Ru(CH2CHCH2)2(cod) adsorbed on Ru(0001) precovered with 7.5 CO per nm², 1.59 nm² cell, cod: 1,5-cyclooctadiene by rev-vdW-DF2 → shortest bond from adsorbate C to surface Ru 2.29 Å, longest Ru-C bond length within the adsorbate 2.42 Å, longest C-C bond length within the adsorbate 1.54 Å
CO adsorbed on Ru/Si-terminated CsCl-type RuSi(110) precovered with 8.2 SiCl per nm², simulation cell of 0.97 nm² in the surface plane by rev-vdW-DF2 (remark: the layer rearranges into a lower form than its reference; the search may have missed a lower arrangement of the layer; the layer is metastable) → shortest bond from adsorbate C to surface Ru 1.91 Å, C-O bond length within the adsorbate 1.16 Å
Al/Ru-terminated RuAl(110) with adsorbed CH₂C(N)NC by rev-vdW-DF2 → shortest bond from adsorbate C to surface Ru 1.86 Å, shortest bond from adsorbate C to surface Al 2.51 Å, shortest bond from adsorbate N to surface Al 1.86 Å, shortest bond from adsorbate N to surface Ru 2.06 Å, longest C-N bond length within the adsorbate 1.42 Å, C-C bond length within the adsorbate 1.42 Å